First-principles data

- 4H-SiC (space group P63mc), Cu on C's site, 4H polytype, quasi-cubic (k) C site, neutral, 3 unpaired electrons, 1e20 defects/cm³: r²SCAN + T-matrix and Boltzmann transport (remark: this method missed its lab check; leaves out scattering by the defect's spin or reorientation) mean inverse phonon lifetime at 2 THz from defect-induced force-constant changes alone 0.19 ns⁻¹, mean inverse phonon lifetime at 3 THz from defect-induced force-constant changes alone 1.1 ns⁻¹, mean inverse phonon lifetime at 4 THz from defect-induced force-constant changes alone 4.8 ns⁻¹, mean inverse phonon lifetime at 6 THz from defect-induced force-constant changes alone 210 ns⁻¹, mean inverse phonon lifetime at 8 THz from defect-induced force-constant changes alone 120 ns⁻¹, mean inverse phonon lifetime at 12 THz from defect-induced force-constant changes alone 110 ns⁻¹
- diamond cubic Si (space group Fd-3m), Co on Si's site, neutral, 1 unpaired electron, 1e20 defects/cm³: r²SCAN + T-matrix and Boltzmann transport (remark: this method missed its lab check; leaves out scattering by the defect's spin or reorientation; rough, as its electronic state depends on the k-points) mean inverse phonon lifetime at 1 THz from defect-induced force-constant changes alone 8.8 ns⁻¹, mean inverse phonon lifetime at 1.5 THz from defect-induced force-constant changes alone 200 ns⁻¹, mean inverse phonon lifetime at 2 THz from defect-induced force-constant changes alone 620 ns⁻¹, mean inverse phonon lifetime at 3 THz from defect-induced force-constant changes alone 79 ns⁻¹, mean inverse phonon lifetime at 4 THz from defect-induced force-constant changes alone 97 ns⁻¹, mean inverse phonon lifetime at 6 THz from defect-induced force-constant changes alone 100 ns⁻¹